DFT results

PET-MAD-S 1.6+D3(BJ) (machine-learned potential) predicts that In2SeS [No. 160] (remark: without LO-TO splitting) has a highest-frequency Γ mode without LO–TO splitting of 279 cm⁻¹.
PBE+D3(BJ) gives CdHgPCl [No. 160] (remark: without LO-TO splitting) a highest-frequency Γ mode without LO–TO splitting of 288 cm⁻¹.
PBE gives TiPd2Ag [No. 59] (remark: without LO-TO splitting) a highest-frequency Γ mode without LO–TO splitting of 216 cm⁻¹.
EAM (force field) predicts that Ta2Mo3 [Fmmm] (remark: without LO-TO splitting) has a highest-frequency Γ mode without LO–TO splitting of 265 cm⁻¹.
PET-OMat-S (machine-learned potential) gives HfZrN2 [No. 187] (remark: without LO-TO splitting) a highest-frequency Γ mode without LO–TO splitting of 626 cm⁻¹.
MACE-MPA-0 (machine-learned potential) gives HfTiGeSi3 [No. 5] (remark: without LO-TO splitting) a highest-frequency Γ mode without LO–TO splitting of 317 cm⁻¹.
MACE-MPA-0+D3(BJ) (machine-learned potential) gives SnPtS4 [No. 10] (remark: without LO-TO splitting) a highest-frequency Γ mode without LO–TO splitting of 330 cm⁻¹.
PBEsol predicts that TiSnS4 [No. 74] (remark: without LO-TO splitting) has a highest-frequency Γ mode without LO–TO splitting of 355 cm⁻¹.